DFT results

At the HSE06 level, interstitial O in 4H-SiC (P63mc) (4H polytype, charge -1, spin 1/2, about Cs symmetry, nucleus: C with 4 Si at 1.88 to 1.89 Å, 4.47 Å from the atom with the most spin, mean of 2 alike) (remark: this charge is never the stable one; probably depends on the cell's size) shows an A_iso(¹³C) of 24.9 MHz, a ¹³C anisotropic hyperfine parameter b (A∥ = a + 2b) of 1.06 MHz, a spin-up minus spin-down electron count in the atom's Voronoi cell of 0.013 electrons, a site-projected net spin of s character (PAW sphere) of 0.004 electrons and a p-orbital spin population in the atom's PAW sphere of 0.005 electrons.